Simulation summary

With PBEsol, we obtain for the band of the Si-O stretch of O bonded to Hf and Si (mixed with the Hf-O stretch of O bonded to Hf and Si; one mode per cell) at the reacting site after the step O-HfBr3* + H2S → O-HfBr2(SH)* + HBr (earlier: HfBr4 binds at O-H and loses Br as HBr) on (101) surface of α-cristobalite SiO2 with 4.9 Q³ silanols/nm² (supercell cross-section 1.6 nm²) (remark: not checked against measurements; the product may have lower forms) a per-cell infrared absorption intensity for light polarized normal to the surface of 290 km/mol.